Computed values

Na2UF6 (space group P-3) by rVV10+U -> largest local spin magnetic moment μ_spin 1.655 μB
HfTiW14 (space group Cmmm), neutral W vacancy defect (site 2 of 6), supercell size: 32 atoms by r²SCAN+SOC -> N(E) within ~0.4 eV of E_F 0.568 states/eV per atom
Ba2Zn4Ga3Si (space group P-4m2), neutral Zn vacancy defect (site 3 of 3), 30-site supercell, all Δμ = 0 relative to the elemental phases by hybrid DFT (HSE06) (remark: doubtful: it includes the strain energy of another functional's geometry) -> formation energy 0.9 eV
Ba2CuZn7 (space group P-4m2), Ga atom occupying a Zn lattice site (site 2 of 5), 7.14% Ga-doped by DFT-LDA -> N(E) within ~0.4 eV of E_F 0.544 states/eV per atom
MgY3Ag4 (space group P4/mmm) by rev-vdW-DF2 -> N(E) within ~0.4 eV of E_F 0.763 states/eV per atom
Ru2Co (space group P-6m2) by HSEsol -> calculated band-gap energy 0.0 eV
SrRuP2O8 (space group C2/m) by DFT-LDA -> largest local spin magnetic moment μ_spin 1.313 μB
CsPbTlCl6 (space group P312) by PET-OMAD-S (machine-learned potential) -> V/N 37 Å^3/atom
Co5Al6 (space group C2/m), Pt substituting for Co (14-fold site), 1 in 15 by hybrid DFT (HSE06) -> N(E) within ~0.4 eV of E_F 0.255 states/eV per atom
Bi2Sb4S4Te5, Sn atom occupying a Bi lattice site (next to 2 S and 4 Te) in a sheet, 1 of 4 replaced by HISS (remark: doubtful) -> ionization energy 5.4 eV
Mo4AlS8 (space group I-4m2), (001) facet, thickness t = 9.7 Å by r²SCAN+D3(BJ) -> CBM depth below vacuum 5.1 eV
Fe8Si7Ge (space group R3) by DFT (PBEsol) -> formation enthalpy -0.6 eV atom⁻¹
L21 TaCo2Al, Re atom occupying a Ta lattice site, 1 of 8 replaced by PET-OMat-S (machine-learned potential) -> ΔE_sub 1.4 eV
YScPd2Ga2 (space group P-3m1), (11-20) facet, thickness t = 8.8 Å by DFT (PBEsol) -> work function φ 4.2 eV
FeCo5Ni12 (space group Cmmm), neutral Co vacancy defect (site 2 of 3), 36-site supercell, all Δμ = 0 relative to the elemental phases by DFT (PBEsol) -> formation energy 1.9 eV
Ba7Sb4O (space group C2/m) by DFT (PBEsol) -> calculated widest gap in the density of states around E_F 0.955 eV, calculated E_gap (HOMO-LUMO) 0.955 eV